TASK on r2SCAN geometries gives 3C-SiC (F-43m) with Bi on 3.7% of the C sites (1.8×10²¹ cm⁻³) (periodic array of neutral dopants, at the undoped r2SCAN lattice, no spin-orbit coupling) (remark: not checked against measurements; the valence band edge is ill-defined) a calculated mean energy of the Bi p level in the gap (above the valence band edge) of 0.62 eV, a calculated bottom of the Bi p level in the gap (above the valence band edge) of 0.13 eV, a calculated top of the Bi p level in the gap (above the valence band edge) of 1.06 eV, an occupancy f of the Bi-p gap level of 100 % and a share on Bi of the Bi p level in the gap of 31 %.

HSE06 on r2SCAN geometries predicts that 3C-SiC (F-43m) containing 1.5×10²¹ cm⁻³ of substitutional Bi_C (3.12% of the C sublattice) (neutral dopants on a regular lattice, r2SCAN cell of the dopant-free crystal, SOC off) (remark: not checked against measurements; the valence band edge is ill-defined) has a calculated mean energy of the Bi p level in the gap (above the valence band edge) of 0.52 eV, a calculated bottom of the Bi p level in the gap (above the valence band edge) of 0.52 eV, a calculated top of the Bi p level in the gap (above the valence band edge) of 0.52 eV, an occupancy f of the Bi-p gap level of 100 % and a share on Bi of the Bi p level in the gap of 28 %.